DFT results

| formula | case | method | remark | result |
|---|---|---|---|---|
| gaseous VI2⁻ | quintet, anion of: vanadium diiodide | ωB97X-D3(BJ) | - | ZPE correction 0.031 eV |
| amorphous InGaZnO<sub>4</sub> quenched at 3 K/ps | O atom (neighbours Ga at 1.93 Å (which has 4 O), Ga at 1.98 Å (5 O), Zn at 2.06 Å (4 O), In at 2.33 Å (6 O); 2.44 Å from the defect) at an O vacancy (charge 0; the missing O was bonded to 1 In, 1 Ga and 2 Zn; nearest metals Zn at 1.4 Å, Zn at 1.7 Å, In at 2.3 Å, Ga at 2.7 Å and Ga at 3.1 Å) | HSE06 on r²SCAN geometries | such values missed their lab check; a learned potential made the glass; includes a lasting rearrangement of the glass | C_Q (e²qQ/h) of ¹⁷O -3.55 MHz; EFG asymmetry parameter η 0.55 |